Computed values

| Compound | Space group | Case | experiment | Functional | Remark | Result |
|---|---|---|---|---|---|---|
| monoclinic SbTe2 | C2/m, monoclinic | - | - | hybrid DFT (HSE06) | - | calculated direct band gap 0.58 eV |
| tetragonal RuMg2Er2 | I4/mmm, tetragonal | - | - | DFT (r2SCAN) | - | formation energy per atom -0.32 eV/atom |
| GaTa52Se27 | P1 | - | - | r2SCAN+D4 | - | rigidity modulus 30 GPa; E 78 GPa |
| (10-10)-oriented trigonal Os3Ti2Ge surface | P-3m1, trigonal | - | - | DFT (r2SCAN) | may be polar | surface energy σ 3.03 J m-2 |
| orthorhombic ferric molybdate (Fe2Mo3O12) | Pbcn, orthorhombic | - | Fe2Mo3O12 (monoclinic, P21/c): ordered moment 4.34 μB (for Fe, 2 K, average over the Fe sites, powder neutron diffraction) | DFT (r2SCAN) | - | largest local moment 3.91 Bohr magnetons; Js 0.00 T; energy advantage of parallel spin alignment over the best alternative arrangement -14 meV per magnetic atom |
| Ag2HgGeS4 | Pc | - | - | DFT (r2SCAN) | - | formation energy per atom -0.30 eV/atom |
| monoclinic TaHfZn7O4N5 | Cc, monoclinic | - | - | DFT (r2SCAN) | - | mass per unit volume 7.00 g cm⁻³; ΔE vs. competing phases 55 meV per atom; crystal binding energy relative to isolated atoms 4.51 eV/atom |
| CsGdOs4Si4 | P4/mmm | - | - | DFT (r2SCAN) | - | rigidity modulus 39 GPa; E 98 GPa |
| Rb2PdTeO5 | Cmcm | - | - | DFT (r2SCAN) | - | net magnetic moment μ 0.00 μB/atom |
| cubic Mg4SrTe5 | P213, cubic | - | - | r2SCAN+rVV10 | - | rigidity modulus 13 GPa; E 34 GPa |
| orthorhombic AlMgAgTe3 | C2221, orthorhombic | carriers: holes | - | HSE06 with spin-orbit coupling where it matters, averaged at 300 K, over all directions | - | direction-averaged hole mass from HSE06 0.74 mₑ |
| NaCu3Sn2O6 | C2/m | - | - | hybrid DFT (HSE06) | - | formation energy per atom -1.27 eV/atom |
| monoclinic Ta4Zr4N11 | C2/m, monoclinic | He_i | - | DFT (r2SCAN) | in a cell of 38 atoms | E_bind (single He interstitial) -0.79 eV; ΔV_rel(He_i) 1.5 Å³ |
| monoclinic RuCuCa2O6 | P21/c, monoclinic | - | - | DFT (r2SCAN) | - | mass per unit volume 5.10 g cm⁻³; ΔE vs. competing phases 54 meV per atom; crystal binding energy relative to isolated atoms 5.04 eV/atom; density of states at the Fermi level 0.08 per eV per atom |
| rhombohedral NiRe7Si8 | R3, rhombohedral | - | - | DFT (r2SCAN) | - | mass per unit volume 12.34 g cm⁻³; ΔE vs. competing phases 75 meV per atom; crystal binding energy relative to isolated atoms 6.22 eV/atom; density of states at the Fermi level 0.49 per eV per atom |
| orthorhombic VNi24Mg11O36 | Cmmm, orthorhombic | - | - | r2SCAN+U | - | net magnetic moment μ 0.04 μB/atom |
| monoclinic Ta2Ti4O13 | C2/m, monoclinic | - | - | DFT (r2SCAN) | - | V/N 12.7 Å³/atom |
| triclinic IrSn14Ti4AsO40 | P-1, triclinic | - | - | r2SCANh | - | calculated band gap 1.92 eV |
| orthorhombic Sn2PtCa | Immm, orthorhombic | - | - | DFT (r2SCAN) | - | V/N 24.2 Å³/atom |
| rhombohedral SrPH | R3m, rhombohedral | - | - | r2SCAN+rVV10 | - | net magnetic moment μ 0.00 μB/atom |
| orthorhombic Ga2Co3Mn3 | Pmmm, orthorhombic | - | - | DFT (r2SCAN) | - | V/N 12.8 Å³/atom |
| tetragonal ZnBa4O | P4/nmm, tetragonal | - | - | DFT (r2SCAN) | - | V/N 38.0 Å³/atom |
| orthorhombic tantalum hemicarbide (Ta2C) | Cmce, orthorhombic | - | Ta2C (hexagonal): band gap 0 eV (metallic, no gap) | DFT (r2SCAN) | - | calculated band gap 0.00 eV |
| triclinic Ga7Sc23Pd2O48 | P1, triclinic | - | - | hybrid DFT (HSE06) | - | net magnetic moment μ 0.03 μB/atom |